DFT results

With HSE06 on r2SCAN geometries, we obtain for an O atom (bonded to 2 In and 1 Zn; 1.80 Å from the defect) at interstitial H (charge -1; as a hydroxyl; nearest metals Ga at 2.5 Å, Zn at 2.7 Å, In at 2.8 Å, In at 3.1 Å and In at 3.1 Å) in amorphous InGaZnO4 with a low mass density of 4.75 g cm⁻³ (remark: such values missed their lab check; a learned potential made the glass; metals trap two of the electrons, and in HSE06 such forms are almost never as stable as charge +1; includes a lasting rearrangement of the glass) a quadrupole coupling C_Q of ¹⁷O of 4.12 MHz.